Computed values

orthorhombic zinc germanium nitride (Pna2_1), +2.25% axial strain in the [100] direction / HSE / theoretical band gap 3.18 eV [lab value: unstrained ZnGeN2 (orthorhombic, Pna21): band gap = 3.3 eV (direct)]
NbCuAl (Imma), in the ZrCuAl lattice / GGA-PBEsol / theoretical band gap 0.00 eV
K2Ta2Se3S (P3m1) / HSE / theoretical band gap 1.12 eV
Mg2YPO6 (R3) / DD-r2SCANH / theoretical band gap 8.12 eV
PbScAuSe3 (P2_1/m) / PBE0 / theoretical band gap 1.52 eV
Hf4TaC5 (I4/m) / GGA-PBEsol / theoretical band gap 0.00 eV
TaNb3As4Se4 (C2), at a pressure of 5 GPa / HSEsol / theoretical band gap 0.00 eV
C4H10Se (P2_1) / DD-r2SCANH / theoretical band gap 6.40 eV
RbHg2InTe4 (I222) / evGW@r2SCAN / theoretical band gap 2.65 eV
La2NiCdO6 (R-3), ordering with R-3 symmetry, 57% of pairs unlike / GGA-PBEsol / theoretical band gap 1.21 eV
Ru2Pt7 (P-31m) / AM05 / theoretical band gap 0.00 eV
TaV2Ge2 (P4/mbm), -1% uniaxial strain along [100] / LDA (VWN) / theoretical band gap 0.00 eV
Cd3ZnSTe3 (R3m) / r2SCANh / theoretical band gap 1.23 eV
UAu2Sn (R-3m) / HSE / theoretical band gap 0.00 eV
BaCaTi2O6 (Pmm2), in the BaSrTi2O6 lattice / r²SCAN / theoretical band gap 2.61 eV
C6H8N8O8 (C2/m), at 3 GPa / r2SCAN+D3(BJ) / theoretical band gap 0.97 eV